## tetragonal Y2Sb4O8BrCl (space group I4/mmm)
r2SCAN results
B0: 83 GPa

## cubic Ba3SrPo4 (space group Pm-3m)
PET-MAD-S 1.6 (machine-learned potential) results
B0: 31 GPa

## orthorhombic LaY5Sn3N2 (space group Imm2)
SevenNet-0 (machine-learned potential) results
B0: 65 GPa

## monoclinic Ga3PAsSb (space group Cm)
PET-MAD-S 1.6 (machine-learned potential) results
B0: 62 GPa

## tetragonal Pt12GaPbAl2 (space group I4/mmm)
PBEsol results
B0: 238 GPa

## tetragonal Hf2TaAu (space group P4/mmm)
PET-MAD-S 1.6 (machine-learned potential) results
remark: doubtful: it relaxed to a cell whose proportions differ from the given one's by over 8%
B0: 134 GPa

## tetragonal VCo2Ge (space group I4/mmm)
r2SCAN results
B0: 220 GPa

## CoCu5 (space group Pm)
PBEsol results
B0: 176 GPa